amorphous In-Ga-Zn oxide (In:Ga:Zn = 1:2:1), Ga atom (neighbours O at 1.83, 1.84 and 1.89 Å; H at 1.63 Å; nearest metal In at 2.94 Å; 1.63 Å from the defect) at an O vacancy holding one H (charge 0; as H on metal; the missing O was bonded to 2 In and 1 Ga; nearest metals Ga at 2.0 Å, In at 2.1 Å, In at 2.2 Å, In at 3.2 Å and Zn at 3.3 Å) by HSE06 on r2SCAN geometries (remark: not checked against measurements; a learned potential made the glass; it may ionize in a larger cell; this method's Ga and In couplings were 30 to 70% too small in two measured radicals; the isotropic part lacks core polarization; this form is never the stable one in HSE06) => isotropic ⁶⁹Ga hyperfine coupling 407 MHz, principal ⁶⁹Ga hyperfine value (smallest in size) 386 MHz, principal ⁶⁹Ga hyperfine value (middle in size) 388 MHz, principal ⁶⁹Ga hyperfine value (largest in size) 446 MHz
amorphous In-Ga mixed oxide with a molar In-to-Ga ratio of 1:2, Ga atom (neighbours O at 1.80, 1.80 and 1.85 Å; nearest metal Ga at 3.18 Å; 1.88 Å from the defect) at an O vacancy with one H 3.7 Å away (charge 0; as H on metal; the missing O was bonded to 3 Ga; the metals nearest to the vacant site are Ga at 1.8 Å, Ga at 1.9 Å, In at 2.7 Å, Ga at 2.9 Å and Ga at 3.8 Å) by HSE06 on r2SCAN geometries (remark: not checked against measurements; a learned potential made the glass; this method's Ga and In couplings were 30 to 70% too small in two measured radicals; the isotropic part lacks core polarization; this form is never the stable one in HSE06) => isotropic ⁶⁹Ga hyperfine coupling 256 MHz, principal ⁶⁹Ga hyperfine value (smallest in size) 237 MHz, principal ⁶⁹Ga hyperfine value (middle in size) 239 MHz, principal ⁶⁹Ga hyperfine value (largest in size) 291 MHz
amorphous In-Ga-Zn-O (In:Ga:Zn = 1:1:2), Ga atom (neighbours O at 1.87, 1.91 and 1.91 Å; nearest metal Zn at 2.89 Å; 3.44 Å from the defect) with the most spin in its sphere at an O vacancy holding one H (charge 0; as H on metal; the missing O was bonded to 2 Ga and 1 Zn; nearest metals Ga at 1.5 Å, Zn at 2.0 Å, In at 3.0 Å, Zn at 3.2 Å and Zn at 3.3 Å) by DFT-r2SCAN (remark: not checked against measurements; a learned potential made the glass; this method's Ga and In couplings were 30 to 70% too small in two measured radicals; the isotropic part lacks core polarization; this form is never the stable one in HSE06) => isotropic ⁶⁹Ga hyperfine coupling 3298 MHz, principal ⁶⁹Ga hyperfine value (smallest in size) 3224 MHz, principal ⁶⁹Ga hyperfine value (middle in size) 3226 MHz, principal ⁶⁹Ga hyperfine value (largest in size) 3443 MHz
amorphous Ga-Zn mixed oxide with a molar Ga-to-Zn ratio of 1:2, metal with the most spin at an O vacancy holding one H (charge 0; with one electron trapped on metals) by DFT-r2SCAN (remark: not checked against measurements; a learned potential made the glass; this method's Ga and In couplings were 30 to 70% too small in two measured radicals; the isotropic part lacks core polarization; such forms are almost never the stable ones; most sites may ionize in a larger cell) => isotropic ⁶⁹Ga hyperfine coupling (mean over 16 sites where that is Ga) 2201 MHz, isotropic ⁶⁹Ga hyperfine coupling (lowest of 16 sites where that is Ga) 1049 MHz, isotropic ⁶⁹Ga hyperfine coupling (highest of 16 sites where that is Ga) 3187 MHz, scatter (1σ) of the isotropic ⁶⁹Ga hyperfine coupling (over 16 sites where that is Ga) 648 MHz
amorphous In-Ga-Zn-O (In:Ga:Zn = 1:4:1), Ga atom (neighbours O at 1.84, 1.86, 1.87 and 1.89 Å; nearest metal Ga at 2.84 Å; 6.2 Å from the defect) at an O vacancy holding one H (charge 0; as H on metal; the missing O was bonded to 1 In, 1 Ga and 1 Zn; nearest metals Zn at 2.3 Å, Ga at 2.4 Å, In at 2.6 Å, Ga at 2.9 Å and Zn at 3.1 Å) by HSE06 on r2SCAN geometries (remark: not checked against measurements; a learned potential made the glass; this method's Ga and In couplings were 30 to 70% too small in two measured radicals; the isotropic part lacks core polarization; this form is never the stable one in HSE06) => isotropic ⁶⁹Ga hyperfine coupling 54.5 MHz, principal ⁶⁹Ga hyperfine value (smallest in size) 52.3 MHz, principal ⁶⁹Ga hyperfine value (middle in size) 52.8 MHz, principal ⁶⁹Ga hyperfine value (largest in size) 58.3 MHz
amorphous In-Ga-Zn-O (In:Ga:Zn = 2:3:1), Ga atom (neighbours O at 1.88, 1.91 and 1.91 Å; nearest metal Zn at 2.66 Å; 3.56 Å from the defect) with the most spin in its sphere at an O vacancy holding one H (charge 0; as H on metal; the missing O was bonded to 1 In, 2 Ga and 1 Zn; nearest metals Ga at 1.8 Å, Ga at 2.2 Å, In at 2.4 Å, Zn at 2.9 Å and Ga at 3.6 Å) by LAK on r2SCAN geometries (remark: not checked against measurements; a learned potential made the glass; it may ionize in a larger cell; the isotropic part lacks core polarization; this form is never the stable one in HSE06) => isotropic ⁶⁹Ga hyperfine coupling 3082 MHz, principal ⁶⁹Ga hyperfine value (smallest in size) 3025 MHz, principal ⁶⁹Ga hyperfine value (middle in size) 3026 MHz, principal ⁶⁹Ga hyperfine value (largest in size) 3196 MHz